Computed values

With LAK ΔSCF on r²SCAN geometries, we obtain for an O atom (neighbours Ga at 1.91 Å (which has 4 O), Zn at 1.93 Å (4 O), Zn at 2.13 Å (4 O), In at 2.18 Å (3 O); 2.52 Å from the defect) at an O vacancy (charge 0; the missing O was bonded to 3 In and 1 Zn; nearest metals In at 1.3 Å, In at 2.1 Å, Zn at 2.2 Å, In at 2.9 Å and Ga at 3.0 Å) in InGaZnO₄ in the amorphous state (remark: not checked against measurements; a learned potential made the glass) a core-level O 1s binding-energy shift (relative to its element's mean in the defect-free film) of 0.25 eV. Calculations on an O atom (in C2H6AlO3; bonded to H and O; donating an H bond to O) of the adsorbed product of the step O-AlMe2* + O3 → O-AlMe(CH2-OOOH)* (earlier: AlMe3 monomer binds at O-H and loses Me as CH4) on (101) surface of α-cristobalite SiO₂ with a single-silanol density of 4.9 nm⁻² (coverage 0.61 per nm²) with HSE06 ΔSCF on r²SCAN+rVV10 geometries (remark: not checked against measurements; the product may have lower forms; less sure, as electrons probably drifted into a level that the hole pulls down) yield a core-level O 1s binding-energy shift (relative to O bonded to O in gaseous O3) of -2.60 eV.